| compound | case | theory | remark | nuclear quadrupole coupling constant C_Q of ⁷¹Ga [MHz] | EFG asymmetry parameter η |
|---|---|---|---|---|---|
| amorphous oxide of In and Ga in the atomic ratio 1:5 | Ga atom (neighbours O at 1.81, 1.82, 1.89 and 1.95 Å; nearest metal In at 3.16 Å; 2.56 Å from the defect) at interstitial H (charge +1; as a hydroxyl; nearest metals Ga at 2.4 Å, Ga at 2.5 Å, Ga at 2.6 Å, In at 2.8 Å and Ga at 2.8 Å) | LAK on r2SCAN geometries | such values missed their lab check; a learned potential made the glass | -26.6 | 0.76 |